DFT-PBE predicts that tetragonal lanthanum oxyfluoride (remark: doubtful: the cell is unstable against strain in DFT) has a C11 of 127.7 GPa, a C12 of 19.09 GPa, a C13 of 64.23 GPa, a C33 of 161.4 GPa and a C44 of -13.33 GPa.
SevenNet-0 (machine-learned potential) gives NiCoIn [P3m1] a C11 of 200.7 GPa, a C12 of 136.7 GPa, a C13 of 110.9 GPa, a C33 of 201.3 GPa and a C44 of 9.49 GPa.
MACE-MPA-0 (machine-learned potential) gives NiPd2Zn [P4/mmm] a C11 of 239.2 GPa, a C12 of 62.70 GPa, a C13 of 141.7 GPa, a C33 of 175.3 GPa and a C44 of 88.73 GPa.
PET-OMat-S (machine-learned potential) predicts that W<sub>2</sub>CoNi [P4/mmm] (remark: not the ground state) has a C11 of 180.8 GPa, a C12 of 368.1 GPa, a C13 of 163.8 GPa, a C33 of 455.7 GPa and a C44 of 61.88 GPa.
EAM (force field) gives WMoCo<sub>6</sub> [P4/mmm] a C11 of 133.2 GPa, a C12 of 219.8 GPa, a C13 of 164.9 GPa, a C33 of 214.8 GPa and a C44 of 98.23 GPa.
CHGNet 0.3.0 (machine-learned potential) predicts that ilmenite AgSbO3 [R-3] (remark: doubtful: the cell is unstable against strain in DFT) has a C11 of 124.1 GPa, a C12 of 73.41 GPa, a C13 of 49.57 GPa, a C33 of 91.29 GPa and a C44 of -4.84 GPa.
DFT-PBEsol gives CoPd [Pm-3m] (remark: doubtful: the cell is unstable against strain in DFT) a C11 of 150.6 GPa, a C12 of 233.9 GPa and a C44 of 127.6 GPa.
SevenNet-l3i5 (machine-learned potential) predicts that KBiO2 [P4mm] (remark: doubtful: it relaxed to a cell whose proportions differ from the given one's by over 8%) has a C11 of 32.65 GPa, a C12 of 77.00 GPa, a C13 of 16.91 GPa, a C33 of 17.98 GPa and a C44 of 14.23 GPa.
MACE-MPA-0 (machine-learned potential) predicts that NiGe (nickel germanide) [Pm-3m] has a C11 of 133.8 GPa, a C12 of 109.4 GPa and a C44 of -9.33 GPa.
DFT-PBEsol gives B2 TaRu [Pm-3m] (remark: doubtful: the cell is unstable against strain in DFT) a C11 of 138.8 GPa, a C12 of 339.7 GPa and a C44 of 90.12 GPa.
SevenNet-0 (machine-learned potential) predicts that body-centered cubic ruthenium (remark: doubtful: the cell is unstable against strain in DFT) has a C11 of 311.7 GPa, a C12 of 322.8 GPa and a C44 of 30.72 GPa.
PET-OMat-S (machine-learned potential) gives Tl2MnCoCl6 [P-3m1] a C11 of 24.00 GPa, a C12 of 10.88 GPa, a C13 of 3.80 GPa, a C33 of 39.17 GPa and a C44 of -2.03 GPa.
GFN1-xTB (tight binding) predicts that Ag<sub>5</sub>FCl<sub>4</sub> [I4/mmm] has a C11 of 75.32 GPa, a C12 of 51.69 GPa, a C13 of 39.18 GPa, a C33 of 93.84 GPa and a C44 of -11.02 GPa.
PET-OMat-S (machine-learned potential) gives HgTe (mercury telluride) [Fm-3m] (with the lattice vectors of SrTe) a C11 of 0.52 GPa, a C12 of 12.48 GPa and a C44 of 10.20 GPa.
DFT-PBEsol gives cubic titanium hydride (remark: doubtful: the cell is unstable against strain in DFT) a C11 of 127.3 GPa, a C12 of 163.4 GPa and a C44 of -14.04 GPa.
DFT-PBE gives strontium carbide-I a C11 of 83.11 GPa, a C12 of 27.49 GPa, a C13 of 16.29 GPa, a C33 of 177.1 GPa and a C44 of -3.18 GPa.